Computed values

compound & space group & system & method & remark & result \\
\hline
Heusler Ni$_2$ZrAl & - & (001) top surface, current along [110], single crystal with fully diffuse surfaces & RPBE + a Boltzmann size-effect model & not checked against measurements; its bulk resistivity comes from a calculation that missed its lab check; the lattice has imaginary phonons at 295 K in one or more functionals & line resistivity at 295 K (5 nm CD, aspect ratio 1) 80.6 uOhm cm; line resistivity at 295 K (10 nm CD, aspect ratio 1) 69.2 uOhm cm; line resistivity at 295 K (20 nm CD, aspect ratio 1) 64.0 uOhm cm \\
amorphous Si3N4 with 4.3 NH2 and 4.3 NH per nm² & - & reaction [C5H8O2]H* + RuO4 → [C5H8O2]ORuO2(OH)* at a full inhibitor layer of pivalic acid (bound by tBuCOOH + NH2* → C5H9O2* + NH3; 3.4 per nm²), 1.16 nm² cell, gas at 10 Pa & transition-state theory on optB88-vdW//r²SCAN+rVV10 & not checked against measurements; an unconfirmed saddle; its edge-sharing tetrahedra may be unusually reactive; its electronic state is in doubt; one patch of a glass that a learned potential made; the slab has a lower form; with estimated vibrations & activation energy of the reaction from the adsorbed state, from the local Arrhenius slope at 250 °C 1.20 eV; log k (base 10, k in s⁻¹) for the surface reaction from the adsorbed state at 250 °C 0.6 \\
hafnium metal (Hf) & P6$_3$/mmc, No. 194 & Cu on a lattice site ($\mathrm{Cu_{Hf}}$) & RPBE on r²SCAN geometries & not checked against measurements & impurity formation energy of Cu with μ_Cu = E$_{bulk}$(Cu) 0.51 eV \\
Ru(0001), with a quarter layer of O in hcp hollows (2×2) & - & Si atom (bonded to 4 Cl) of intact adsorbed SiCl4, coverage 0.99 per nm² & RPBE ΔSCF on r²SCAN+rVV10 geometries & its lab check passed, but had no case like this; at best metastable, as a reacted form is lower & binding energy E$_b$ of the silicon 2p3/2 level with respect to the Fermi energy after calibration to one experimental line 103.14 eV \\
gas-phase ion-pair formation e⁻ + SiMe2(OSiMe3) → SiMe2⁺ + OSiMe3⁻ + e⁻ & - & - & PBE0-D3(BJ)//ωB97X-D3(BJ) & not checked against measurements & reaction threshold energy from thermochemistry at 0 K 9.41 eV \\
hydrogenated amorphous carbon (a-C:H, 36 at.% H, C$_{96}$H$_{54}$ cell) & - & one HF molecule & rev-vdW-DF2 on r²SCAN+rVV10 geometries & not checked against measurements; the glass is a bond-switching model & median of E$_{TS}$ − E$_{gas}$ for permeation over 5 cells (TS: highest point of the easiest path through the glass, gas: free-gas reference state) 0.75 eV; median diffusion barrier over 5 cells (highest point on the lowest-barrier path through the glass, relative to the lowest-energy site) 1.22 eV \\
B substituting for Si at the coincidence interface of Si-terminated CoSi2(111) with Ta-terminated WC-type TaN(0001) & - & one solute atom per 0.86 nm², matched at 7:12 surface cells, rotated by 10.9°, TaN strained by -2.2% and -2.2% & r2SCAN meta-GGA & not checked against measurements; an idealized interface, with no sites tried inside the TaN; the conductor would break within itself first & ΔE$_{FS}$ of a substitutional solute, bulk CoSi$_2$ site to CoSi$_2$ fracture surface (negative if bound) -0.73 eV \\
bilayer of H-MoSTe (Te-Mo-S from the bottom) on WSe2 sliding from AbA BaB to AbA CbC stacking & - & sites lettered from the bottom, anions in capitals, strained to a common lattice & r²SCAN+rVV10 & not checked against measurements & interlayer binding energy for AbA BaB stacking 22.53 meV Å⁻²; interlayer slip barrier from AbA BaB stacking 33.19 meV per unit cell; sliding barrier per area (initial stacking AbA BaB) 3.467 meV Å⁻²; sliding barrier ΔE from the AbA CbC state 1.31 meV per unit cell; interlayer τ$_{max}$ (sliding from AbA BaB) 653 MPa \\
amorphous In-Ga-Zn oxide (In:Ga:Zn = 1:3:2) & - & O atom (bonded to 1 In, 1 Ga and 1 Zn; 2.98 Å from the defect) at interstitial H (charge -1; as a hydroxyl; nearest metals Ga at 2.4 Å, Zn at 2.7 Å, Ga at 2.9 Å, In at 3.1 Å and In at 3.2 Å) & r2SCAN meta-GGA & not checked against measurements; a learned potential made the glass; metals trap two of the electrons, and in HSE06 such forms are almost never as stable as charge +1; includes a lasting rearrangement of the glass; without the cell's charged background, about 0.2 eV higher per unit of positive charge; with the core hole its sign may differ & O 1s XPS binding energy shift (initial-state approximation) referenced to the mean of all O sites in the defect-free film 0.08 eV; initial-state O 1s core-level binding energy shift relative to the same atom in the defect-free structure 0.07 eV \\
gaseous C(OH)⁺ & - & singlet, cation of: hydroxocarbon & ωB97X-D3(BJ) & - & harmonic wave number ν̃ of vibration 1 of 4 in order of increasing energy 167 cm^-1; harmonic wave number ν̃ of vibration 2 of 4 in order of increasing energy 175 cm^-1; harmonic wave number ν̃ of vibration 3 of 4 in order of increasing energy 1987 cm^-1; harmonic wave number ν̃ of vibration 4 of 4 in order of increasing energy 3461 cm^-1 \\
a-Ta$_2$O$_5$ with a surface OH coverage of 4.7 per nm² & - & bis(tert-butylimido)bis(dimethylamido)molybdenum adsorbed, 1.27 nm² cell, gas at 10 Pa & transition-state theory on optB88-vdW//r²SCAN+rVV10 & not checked against measurements; a lower, reacted state exists; crowded by its periodic images; one patch of a glass that a learned potential made; the slab has a lower form & log10 θ$_{eq}$ of the intact molecule at 250 °C, neglecting reactions 0.0 \\
the reaction TiNBr* → TiN* + Br* on N/Ti-terminated TiN(100) & - & - & RPBE//rev-vdW-DF2 & this method puts whole depositions too far uphill & ΔE$_{rxn}$ (species adsorbed separately) 1.04 eV \\
Mg$_5$In$_2$ & Ibam, No. 72 & r2SCAN structure, axes c < a < b & r2SCAN meta-GGA & - & ballistic conductance per unit area across the (001) plane 0.450 ×10¹⁵ S/m²; ballistic conductance per unit area across the (100) plane 0.451 ×10¹⁵ S/m²; ballistic conductance per unit area across the (010) plane 0.491 ×10¹⁵ S/m²; ballistic conductance per unit area across the (110) plane 0.474 ×10¹⁵ S/m²; ballistic conductance per unit area across the (101) plane 0.468 ×10¹⁵ S/m²; ballistic conductance per unit area across the (011) plane 0.456 ×10¹⁵ S/m² \\
*CHCHCHC → *CHCHC + *CH on the Al-terminated (100) facet of RuAl & - & - & harmonic transition-state theory on optB88-vdW//rev-vdW-DF2 & the same calculation in rev-vdW-DF2 missed its lab check on barriers & log10(k$_f$/s⁻¹) at 200 °C -0.9; log10(k$_f$/s⁻¹) at 300 °C 1.5; log10(k$_f$/s⁻¹) at 400 °C 3.2; log10(k$_{rev}$/s⁻¹) at 300 °C, per site at unit coverages 5.7 \\
thermal ALD of iridium films on Ir(111) from the β-diketonate precursor Ir(acac)(CO)$_2$ with B$_2$H$_6$ as the second reactant & - & doses: 10 Pa for 2 s then 100 Pa for 10 s, with 5 s purges, acac: acetylacetonate & a mean-field microkinetic model on optB88-vdW//rev-vdW-DF2 (worse than guessing on published processes) & this model missed its lab check; the model has no sink for the precursor's carbon, so any that stays limits growth; saturation is unsure, as dense layers rebuild the surface; no growth of Ir, with solid B13C2 favoured; that may be false, as this functional puts deposition too far uphill & net Ir growth per cycle at 100 °C 0.00 atoms/nm² \\
bare amorphous Al$_2$O$_3$ surface & - & reaction AlCl3(PMe3)* + 3 H* (on O) → Al vacancy holding 3 H + AlCl3(PMe3)(g) at a top Al atom (originally bonded to 3 O), 1.11 nm² cell & RPBE//r²SCAN+rVV10 & not checked against measurements; a state may be metastable; one patch of a glass that a learned potential made & desorption energy of the etching product 0.89 eV \\
gas-phase reaction HfCl4 + NH3 → HfCl3(NH2) + HCl & - & - & ωB97M(2)//PBE0-D3(BJ) & not checked against measurements & ΔrH(298 K) 74.9 kJ/mol \\
I⁻ formation from gas-phase FeI$_3$⁻ by neutral loss of FeI$_2$ & - & - & ωB97M-V//ωB97X-D3(BJ) & not checked against measurements; unsure, as CCSD(T) disagrees & reaction energy for dissociation at 0 K 2.47 eV \\
the aqueous cleavage of the Si-Si bond of SiH2(SiH3)-SiH3 (a cluster model of silicon) by water (helped by HF) & - & 3 further explicit waters, etchant at 1 mol/L, direct path with no adduct & DLPNO-CCSD(T)/CBS//B3LYP-D4 plus ωB97M-V/SMD solvation & this method missed its lab check & ΔG$_{RC}$ relative to isolated reactants (T = 25 °C) 32.8 kJ/mol; Gibbs free energy of the transition state (Si–O formation, Si–Si cleavage and 4 H transfers) relative to the separated reactants at 25 °C 155.4 kJ/mol; Gibbs energy ΔG of the post-reactive complex relative to the reactants at infinite separation (25 °C) -29.6 kJ/mol \\
alpha-germanium & - & Nb on a lattice site ($\mathrm{Nb_{Ge}}$) & r2SCAN meta-GGA & - & Q$_{Bader}$(Nb), q = +1 1.14 e; Q$_{Bader}$(Nb), q = 0 1.06 e; Q$_{Bader}$(Nb), q = -1 0.98 e \\
non-crystalline In–Ga–Zn oxide with [In]:[Ga]:[Zn] = 1:1:2 & - & O atom (bonded to 1 In and 3 Zn; 3.11 Å from the defect) at interstitial H (charge +1; as a hydroxyl; nearest metals Zn at 2.3 Å, In at 2.5 Å, Zn at 2.6 Å, In at 2.7 Å and Zn at 3.2 Å) & r2SCAN meta-GGA & such values missed their lab check; a learned potential made the glass & ¹⁷O quadrupolar coupling constant C_Q -1.37 MHz; η$_Q$ 0.71 \\
interstitially incorporated H close to where the Al$_2$O$_3$ film meets the 4H-SiC(0001) substrate & - & 4.9 Å into the amorphous Al2O3 from interface 1, the Si face, (0001), of 4H-SiC against Al2O3, bonded to 1 O at charge +1, bonded to 2 Al at charge -1 & TASK & one site in one model; one charge is only metastable; the same calculation in HSE06 missed its lab check & defect level (+1/0) above E$_V$ of 4H-SiC 3.28 eV \\
Au_Ta substitutional defect in amorphous Cu$_{50}$Ta$_{50}$ & - & mean over sites & RPBE on r²SCAN geometries & not checked against measurements; a learned potential made the glass; only 2 sites gave a value; sites were chosen for an easy hop of the host's atom & impurity–vacancy binding energy with a neighboring V_Ta (positive values mean attraction) 0.07 eV; barrier to jump into a neighbouring Ta vacancy 0.46 eV \\
amorphous In-Ga oxide (In:Ga = 2:1) & - & O atom (bonded to 2 In and 1 Ga; 3.04 Å from the defect) at an O vacancy (charge 0; the missing O was bonded to 2 In and 1 Ga; nearest metals In at 1.7 Å, In at 1.7 Å, Ga at 2.6 Å, Ga at 3.1 Å and Ga at 3.3 Å) & r2SCAN meta-GGA & such values missed their lab check; a learned potential made the glass; it may ionize in a larger cell & ¹⁷O quadrupolar coupling constant C_Q 4.41 MHz; η$_Q$ 0.30 \\
non-crystalline In–Ga–Zn oxide with [In]:[Ga]:[Zn] = 2:2:1 & - & O atom (bonded to 1 In and 2 Ga; 3.32 Å from the defect) at interstitial H (charge +1; as a hydroxyl; nearest metals In at 2.4 Å, In at 2.6 Å, Ga at 2.7 Å, In at 3.1 Å and In at 3.3 Å) & r2SCAN meta-GGA & not checked against measurements; a learned potential made the glass; includes a lasting rearrangement of the glass; without the cell's charged background, about 0.2 eV higher per unit of positive charge; with the core hole its sign may differ & O 1s XPS binding energy shift (initial-state approximation) referenced to the mean of all O sites in the defect-free film 0.28 eV; initial-state O 1s core-level binding energy shift relative to the same atom in the defect-free structure 0.22 eV \\
c-elemental silicon & - & Al–C complex ($\mathrm{Al_{Si}}$–$\mathrm{C_{i}}$), charge 0, spin 1/2, about C2v symmetry, nucleus: Si with 4 Si at 2.35 to 2.36 Å, 8.95 Å from the atom with the most spin, mean of 4 alike & PBEsol on HSE06 geometries & rough, as it's sensitive to the k-mesh; the isotropic part lacks core polarization & Si-29 contact hyperfine constant -5.50 MHz; axial spin-dipolar term b of the ²⁹Si A-tensor (A∥ = a$_{iso}$ + 2b) -0.23 MHz \\
free pair of neutral ruthenium and platinum atoms & - & lowest electronic state found, relative to the separate atoms & scalar-relativistic Hartree-Fock & not checked against measurements; lacks spin-orbit coupling, which matters here & pair interaction energy at an interatomic distance of 1.1 Å 154.4 eV; pair interaction energy at an interatomic distance of 1.2 Å 95.70 eV; pair interaction energy at an interatomic distance of 1.3 Å 60.18 eV; pair interaction energy at an interatomic distance of 1.4 Å 38.62 eV; pair interaction energy at an interatomic distance of 1.5 Å 24.96 eV; pair interaction energy at an interatomic distance of 1.6 Å 16.39 eV \\
two H sitting in one O vacancy of amorphous In-Ga-Zn oxide having In:Ga:Zn = 4:1:1 & - & - & r2SCAN meta-GGA & a learned potential made the glass; not checked against measurements & site-to-site standard deviation of the H incorporation energy into the vacancy from H$_2$ gas, per H, q = +2 (empty) and q = 0 (filled), E$_F$ at the CBM 0.35 eV \\
a-SiO$_2$ with a surface OH coverage of 4.1 per nm² & - & reaction O-H* + Hf(NMe2)4 → O-Hf(NMe2)3* + HNMe2 (Hf(NMe2)4 = tetrakis(dimethylamido)hafnium) at a full inhibitor layer of 1,3-dimethylimidazol-2-ylidene (bound by IMe + H* → C5H9N2*; 0.7 per nm²), 1.45 nm² cell & optB88-vdW//r²SCAN+rVV10 & not checked against measurements; from a constrained structure, not a true saddle; one patch of a glass that a learned potential made; the slab has a lower form & TS energy relative to separated reactants -0.93 eV; activation barrier relative to the adsorbed state 0.54 eV \\
pristine W(110) & - & surface W atom (bonded to H and 10 W, and to S of the adsorbate; 0.1 Å above the adsorbate-free surface's top heavy atom) beside reacted MeSH (split into CH3S (on W) and H (on W)), coverage 0.88 per nm² & RPBE ΔSCF on r²SCAN+rVV10 geometries & its lab check passed, but had no case like this; other products may be lower & binding energy E$_b$ of the tungsten 4f7/2 level with respect to the Fermi energy after calibration to one experimental line 31.33 eV; ΔE$_B$(W 4f7/2) relative to the substrate line -0.06 eV \\
In-Ga-O in the amorphous phase (In:Ga at. ratio 1:1) & - & O atom (bonded to 2 In and 1 Ga; 3.71 Å from the defect) at an O vacancy (charge 0; the missing O was bonded to 3 In; nearest metals In at 1.7 Å, In at 1.9 Å, In at 2.6 Å, Ga at 3.4 Å and Ga at 3.5 Å) & r2SCAN meta-GGA & such values missed their lab check; a learned potential made the glass & ¹⁷O quadrupolar coupling constant C_Q 3.66 MHz; η$_Q$ 0.68 \\
Si-terminated hexagonal MoSi$_2$(10$\bar{1}$1) with adsorbed SiI$_3$CH$_3$ & - & - & rev-vdW-DF2 & this method missed its lab check on binding energies & harmonic Gibbs free energy of adsorption at 10 Pa and 200 °C 0.65 eV; harmonic Gibbs free energy of adsorption at 10 Pa and 300 °C 0.92 eV; harmonic Gibbs free energy of adsorption at 10 Pa and 400 °C 1.18 eV \\